First-principles data

CoPdNi2 (space group I-4m2), neutral Ni-on-Co antisite, 32-atom cell / HSE (remark: doubtful: the cells may be in different spin or electronic states, so their differences needn't come from the stated change) / density of states N(E) averaged over approximately E_F ± 0.4 eV 0.345 states/eV per atom / spin polarization ratio near the Fermi energy -47.86 % / cell spin magnetic moment 31.84 μ_B / maximum atom-resolved spin moment 2.374 μ_B
Cr3Ir (space group Pm-3n), Sn substituting for Ir, 12.5% Sn / HSE / density of states N(E) averaged over approximately E_F ± 0.4 eV 0.754 states/eV per atom
CaPd2Sn (space group P63/mmc), neutral Ca vacancy, 32-atom cell / HSE / density of states N(E) averaged over approximately E_F ± 0.4 eV 0.406 states/eV per atom
SrCu2O3 (space group Cmmm), F substituting for O (3-fold site), 5.56% F / HISS / density of states N(E) averaged over approximately E_F ± 0.4 eV 0.212 states/eV per atom
Sr2AuGa4Ge3 (space group P-4m2), neutral interstitial Sr, 40-atom cell / optB88-vdW / density of states N(E) averaged over approximately E_F ± 0.4 eV 0.324 states/eV per atom
Ta2Ge (space group I4/mcm), neutral Ge vacancy, 24-atom cell / HISS / density of states N(E) averaged over approximately E_F ± 0.4 eV 0.455 states/eV per atom
CoPt4Ni4 (space group I4/mmm) / LDA (VWN) / density of states N(E) averaged over approximately E_F ± 0.4 eV 1.518 states/eV per atom / spin polarization ratio near the Fermi energy -45.16 % / maximum atom-resolved spin moment 1.746 μ_B
Zr5Pb3 (space group P6_3/mcm), Hf atom occupying a Zr lattice site (8-fold site), 10% Hf / WC / density of states N(E) averaged over approximately E_F ± 0.4 eV 0.734 states/eV per atom
Bi2Te3-type indium sesquitelluride, Nb atom occupying an In lattice site, 1 in 14 / optB88-vdW / density of states N(E) averaged over approximately E_F ± 0.4 eV 0.322 states/eV per atom
Mo2ReSnS8 (space group Imm2), W atom occupying a Mo lattice site, 1 in 4 / rev-vdW-DF2 / density of states N(E) averaged over approximately E_F ± 0.4 eV 0.118 states/eV per atom
RuPd3SiGe3 (space group Pm) / revTPSS / density of states N(E) averaged over approximately E_F ± 0.4 eV 0.317 states/eV per atom
ordered Ti5Ta0.5Nb0.5 (space group C2/m) / TPSS / density of states N(E) averaged over approximately E_F ± 0.4 eV 1.578 states/eV per atom
Y6BiSe5 (space group C2/m) / HSE / density of states N(E) averaged over approximately E_F ± 0.4 eV 0.396 states/eV per atom
Sr3Au4Al2 (space group C2/m), neutral interstitial Au, 27-atom cell / r²SCAN / density of states N(E) averaged over approximately E_F ± 0.4 eV 0.476 states/eV per atom
Zr6AlTe2 (space group P31m), Se atom occupying a Te lattice site, 1 in 6 / GGA-PBEsol / density of states N(E) averaged over approximately E_F ± 0.4 eV 0.741 states/eV per atom
La5Ni2Al (space group Fmmm), Cu atom occupying a Ni lattice site, 1 in 8 / GGA-PBEsol / density of states N(E) averaged over approximately E_F ± 0.4 eV 1.150 states/eV per atom
Ti2Pd3Ag (space group P4/mmm) / GGA-PBEsol / density of states N(E) averaged over approximately E_F ± 0.4 eV 0.984 states/eV per atom
hexagonal tantalum heminitride (space group P-31m), Li atom occupying a Ta lattice site, 1 in 18 / LDA / density of states N(E) averaged over approximately E_F ± 0.4 eV 0.330 states/eV per atom
antimony monophosphide (space group P-1) / HSE06+D3(BJ) / density of states N(E) averaged over approximately E_F ± 0.4 eV 0.163 states/eV per atom
TaWMo14 (space group P4/mmm), neutral Mo vacancy (site 1 of 5), 32-atom cell / r2SCAN+SOC / density of states N(E) averaged over approximately E_F ± 0.4 eV 0.568 states/eV per atom
Mg4AuZn3 (space group R-3m), Pt substituting for Au, 1 in 4 / LDA / density of states N(E) averaged over approximately E_F ± 0.4 eV 0.300 states/eV per atom
TiAuAl2 (space group P4/mmm) / HISS / density of states N(E) averaged over approximately E_F ± 0.4 eV 0.342 states/eV per atom / modulus of rigidity (Hill average) 76.44 GPa / isotropic Young's modulus in the Voigt–Reuss–Hill (VRH) scheme 194.4 GPa / C11 236.4 GPa / C12 109.9 GPa / C13 91.21 GPa
Hf4CuGa (space group P4/mcc) / r²SCAN / density of states N(E) averaged over approximately E_F ± 0.4 eV 1.052 states/eV per atom
ordered Mo0.5W0.5Pt2 (space group C2/m) / optB86b-vdW / density of states N(E) averaged over approximately E_F ± 0.4 eV 0.563 states/eV per atom